crystal	case	method	remark	result
a-Ta3N5	reaction Ta-N + NH3 → Ta-NH2 + H-N of one molecule with one Ta-N bond, at one representative 2.06 Å Ta–N bond, attacked Ta coordinated by 5 N, leaving N by 4 Ta at 100°, 112° and 134° to that bond	r2SCAN+rVV10	a learned potential made the glass; the attacked bond doesn't fully break	calculated supercell bandgap at the Γ point in the transition state 1.68 eV; calculated Eg(Γ) of the product cell 1.64 eV
a-La2O3	reaction La-O + H2O → La-OH + H-O of one molecule with one La-O bond, at one representative 2.35 Å La–O bond, attacked La coordinated by 6 O, leaving O by 4 La at 92°, 100° and 159° to that bond	PBE0-D3(BJ) on r2SCAN+rVV10 geometries	a learned potential made the glass; the molecule splits at another bond first; the attacked bond doesn't fully break	calculated Eg(Γ) of the product cell 5.66 eV
amorphous SiOCN with 11% H (modelled as Si40O40N18C10H14)	reaction Si-O + HCl → Si-Cl + H-O of one molecule with one Si-O bond, at one 1.62 Å bond picked for a low transition state, with the attacked Si bonded to 3 O and 1 N, and the leaving O to 2 Si at an angle of 111° to the bond	PBE0-D3(BJ) on r2SCAN+rVV10 geometries	the glass is a bond-switching model	calculated gamma-point energy gap of the simulation cell before exposure to the molecule 6.46 eV; calculated Eg(Γ) of the cell in the reactant complex 6.55 eV
hydrogenated amorphous silicon-carbon alloy (a-SiC:H) with 42 at.% H (model composition Si40C44H60)	reaction Si-H + CH3OH → Si-OCH3 + H2 of one molecule with one Si-H bond, cleavage of one typical 1.48 Å bond between the attacked Si (bonded to 1 H, 3 C) and H (bonded to 1 Si)	PBE0-D3(BJ) on r2SCAN+rVV10 geometries	the glass is a bond-switching model	calculated gamma-point energy gap of the simulation cell before exposure to the molecule 4.57 eV; calculated Eg(Γ) of the cell in the reactant complex 4.54 eV; calculated supercell bandgap at the Γ point in the transition state 4.36 eV; calculated Eg(Γ) of the product cell 4.56 eV
a-La2Si2O7	reaction La-O + HCl → La-Cl + H-O of one molecule with one La-O bond, for cleavage of one 2.16 Å bond chosen for its low final-state energy, with attack on La bound to 6 O and the leaving O bridging 3 La at 127° and 138° to the cleaved bond	PBE0-D3(BJ) on r2SCAN+rVV10 geometries	a learned potential made the glass; the molecule falls apart with no barrier; the attacked bond doesn't fully break	calculated Eg(Γ) of the product cell 6.73 eV
amorphous Si2N2O	reaction Si-O + CH3OH → Si-OCH3 + H-O of one molecule with one Si-O bond, at one 1.63 Å bond picked for a low transition state and for a low product, with the attacked Si bonded to 3 O and 1 N, and the leaving O to 2 Si at an angle of 120° to the bond	r2SCAN+rVV10	a learned potential made the glass; the attacked bond doesn't fully break	calculated supercell bandgap at the Γ point in the transition state 4.22 eV; calculated Eg(Γ) of the product cell 4.24 eV
a-SrTiO3	reaction Ti-O + H2 → Ti-H + H-O of one molecule with one Ti-O bond, for one 1.99 Å bond taken as typical, with O (coordinated to 2 Ti and 2 Sr, at 86°, 97° and 101° to the bond) displaced from the attacked Ti (5-fold coordinated by O)	PBE0-D3(BJ) on r2SCAN+rVV10 geometries	a learned potential made the glass	calculated gamma-point energy gap of the simulation cell before exposure to the molecule 5.50 eV; calculated Eg(Γ) of the cell in the reactant complex 5.45 eV
a-Si4O5N2	reaction Si-N + HBr → Si-Br + H-N of one molecule with one Si-N bond, one 1.75 Å bond picked for low TS energy and forming Si–N–Si angles of 115° and 129°, with 2 O and 2 N on the attacked Si and 3 Si on the leaving N	PBE0-D3(BJ) on r2SCAN+rVV10 geometries	a learned potential made the glass; the attacked bond doesn't fully break	calculated supercell bandgap at the Γ point in the transition state 5.69 eV; calculated Eg(Γ) of the product cell 6.07 eV
amorphous SiO2 with one OH group to six Si (modelled as Si36O75H6)	reaction Si-OH + H2S → Si-SH + H2O of one molecule with one Si-OH bond, at one 1.62 Å bond picked for a low product, with the attacked Si bonded to 4 O, and the leaving O to 1 H and 1 Si at an angle of 118° to the bond	PBE0-D3(BJ) on r2SCAN+rVV10 geometries	the glass is a bond-switching model	calculated gamma-point energy gap of the simulation cell before exposure to the molecule 8.32 eV; calculated Eg(Γ) of the cell in the reactant complex 6.54 eV; calculated supercell bandgap at the Γ point in the transition state 6.07 eV; calculated Eg(Γ) of the product cell 6.64 eV
a-SiBCN (8 at.% H, Si28B24N54C8H10 supercell)	reaction Si-C + CH3OH → Si-OCH3 + H-C of one molecule with one Si-C bond, cleavage of one 1.82 Å bond selected for a low-lying TS, attacked Si coordinated to 3 N and 1 C, departing C to 1 B and 2 Si at 106° and 133° relative to the cleaved bond	PBE0-D3(BJ) on r2SCAN+rVV10 geometries	the glass is a bond-switching model; this glass's gap and easiest reactions may be those of defects	calculated gamma-point energy gap of the simulation cell before exposure to the molecule 3.94 eV; calculated Eg(Γ) of the cell in the reactant complex 3.95 eV
a-Zr2Al2O7	reaction Al-O + HCl → Al-Cl + H-O of one molecule with one Al-O bond, for one 2.08 Å bond taken as typical, with O (coordinated to 2 Al and 2 Zr, at 91°, 94° and 109° to the bond) displaced from the attacked Al (5-fold coordinated by O)	PBE0-D3(BJ) on r2SCAN+rVV10 geometries	a learned potential made the glass	calculated gamma-point energy gap of the simulation cell before exposure to the molecule 6.20 eV
a-In2O3	reaction In-O + H2 → In-H + H-O of one molecule with one In-O bond, single 2.13 Å bond chosen for low ETS, 5 O around the attacked In and 4 In around the leaving O, whose other bonds make 102°, 112° and 141° with this one	PBE0-D3(BJ) on r2SCAN+rVV10 geometries	a learned potential made the glass; reducing the cations instead may be far more favourable	calculated supercell bandgap at the Γ point in the transition state 2.81 eV; calculated Eg(Γ) of the product cell 2.03 eV
a-GeS2	reaction S-S + NH3 → S-NH2 + H-S of one molecule with one S-S bond, representative site, S–S bond 2.02 Å, attacked S bound to 1 S and 1 Ge, leaving S bound to 1 S and 1 Ge at 105° to the bond	r2SCAN+rVV10	a learned potential made the glass; the highest of 2 saddles	calculated supercell bandgap at the Γ point in the transition state 1.59 eV
a-MgSiO3	reaction Mg-O + HCl → Mg-Cl + H-O of one molecule with one Mg-O bond, one site picked for a low TS, d(Mg–O) = 1.91 Å, CN(attacked Mg) = 5 O, CN(leaving O) = 1 Si + 2 Mg, angles to the bond at O = 88°, 170°	PBE0-D3(BJ) on r2SCAN+rVV10 geometries	a learned potential made the glass	calculated gamma-point energy gap of the simulation cell before exposure to the molecule 6.18 eV
amorphous InGaZnO4	reaction Ga-O + HBr → Ga-Br + H-O of one molecule with one Ga-O bond, at one 1.91 Å bond picked for a low product, with the attacked Ga bonded to 5 O, and the leaving O to 3 Ga at angles of 125° and 131° to the bond	PBE0-D3(BJ) on r2SCAN+rVV10 geometries	a learned potential made the glass	calculated gamma-point energy gap of the simulation cell before exposure to the molecule 3.42 eV
a-Hf2Si2O5N2	reaction Si-O + H2 → Si-H + H-O of one molecule with one Si-O bond, selected typical bond: 1.66 Å, target Si coordination: 2 O and 2 N, leaving O coordination: 1 Si and 2 Hf, angles to the bond at that O: 92°, 97°	PBE0-D3(BJ) on r2SCAN+rVV10 geometries	a learned potential made the glass	calculated gamma-point energy gap of the simulation cell before exposure to the molecule 5.32 eV; calculated Eg(Γ) of the cell in the reactant complex 5.35 eV; calculated Eg(Γ) of the product cell 5.31 eV
borophosphosilicate glass with three B and two P to 14 Si (modelled as Si28B6P4O75)	reaction Si-O + CH3OH → Si-OCH3 + H-O of one molecule with one Si-O bond, at one 1.6 Å bond picked as typical, with the attacked Si bonded to 4 O, and the leaving O to 2 Si at an angle of 138° to the bond	PBE0-D3(BJ) on r2SCAN+rVV10 geometries	the glass is a bond-switching model	calculated gamma-point energy gap of the simulation cell before exposure to the molecule 7.63 eV; calculated Eg(Γ) of the cell in the reactant complex 7.32 eV; calculated Eg(Γ) of the product cell 7.46 eV
a-ZnSnO3	reaction Zn-O + HF → Zn-F + H-O of one molecule with one Zn-O bond, for one 1.93 Å bond taken as typical, with O (coordinated to 3 Zn and 1 Sn, at 110°, 119° and 126° to the bond) displaced from the attacked Zn (4-fold coordinated by O)	PBE0-D3(BJ) on r2SCAN+rVV10 geometries	a learned potential made the glass; the molecule falls apart with no barrier; the attacked bond doesn't fully break	calculated Eg(Γ) of the product cell 3.12 eV
amorphous Nb2O5	reaction Nb-O + NH3 → Nb-NH2 + H-O of one molecule with one Nb-O bond, at one 2 Å bond picked as typical, with the attacked Nb bonded to 6 O, and the leaving O to 2 Nb at an angle of 148° to the bond	PBE0-D3(BJ) on r2SCAN+rVV10 geometries	a learned potential made the glass; the attacked bond doesn't fully break	calculated supercell bandgap at the Γ point in the transition state 4.89 eV; calculated Eg(Γ) of the product cell 4.80 eV
amorphous As2Se3	reaction As-Se + NH3 → As-NH2 + H-Se of one molecule with one As-Se bond, at one 2.41 Å bond picked as typical, with the attacked As bonded to 3 Se, and the leaving Se to 2 As at an angle of 94° to the bond	r2SCAN+rVV10	a learned potential made the glass	calculated gamma-point energy gap of the simulation cell before exposure to the molecule 1.42 eV; calculated Eg(Γ) of the cell in the reactant complex 1.32 eV; calculated Eg(Γ) of the product cell 1.39 eV
methylated silica glass (SiCOH) with three Si atoms per methyl group (simulation cell Si30C10O55H30)	reaction Si-O + CH3OH → Si-OCH3 + H-O of one molecule with one Si-O bond, single reaction site picked for a low TS: breaking bond 1.62 Å, first shell of attacked Si 4 O, first shell of leaving O 2 Si, angle at leaving atom 122°	r2SCAN+rVV10	the glass is a bond-switching model	calculated gamma-point energy gap of the simulation cell before exposure to the molecule 6.27 eV; calculated Eg(Γ) of the cell in the reactant complex 5.01 eV; calculated Eg(Γ) of the product cell 6.18 eV
a-Y2O3	reaction Y-O + NH3 → Y-NH2 + H-O of one molecule with one Y-O bond, single 2.12 Å bond chosen for low ETS, 5 O around the attacked Y and 4 Y around the leaving O, whose other bonds make 96°, 98° and 160° with this one	PBE0-D3(BJ) on r2SCAN+rVV10 geometries	a learned potential made the glass; the attacked bond doesn't fully break	calculated supercell bandgap at the Γ point in the transition state 5.99 eV; calculated Eg(Γ) of the product cell 6.04 eV
a-SiO2 with a low mass density	reaction Si-O + HCl → Si-Cl + H-O of one molecule with one Si-O bond, one bond chosen as representative, 1.62 Å long, coordination 4 O at the attacked Si and 2 Si at the leaving O, angle at that O 123°	PBE0-D3(BJ) on r2SCAN+rVV10 geometries	the glass is a bond-switching model	calculated gamma-point energy gap of the simulation cell before exposure to the molecule 8.24 eV; calculated Eg(Γ) of the cell in the reactant complex 7.75 eV; calculated supercell bandgap at the Γ point in the transition state 7.21 eV; calculated Eg(Γ) of the product cell 7.82 eV
hydrogenated amorphous silicon carbonitride (SiCN:H) with 21% H (modelled as Si46N32C26H28)	reaction Si-H + HBr → Si-Br + H2 of one molecule with one Si-H bond, at one 1.49 Å bond picked for a low transition state, with the attacked Si bonded to H at 1.49, N at 1.77, C at 2.01 and C at 2.08 Å, and the leaving H to 1 Si	PBE0-D3(BJ) on r2SCAN+rVV10 geometries	the glass is a bond-switching model; this glass's gap and easiest reactions may be those of defects	calculated gamma-point energy gap of the simulation cell before exposure to the molecule 3.19 eV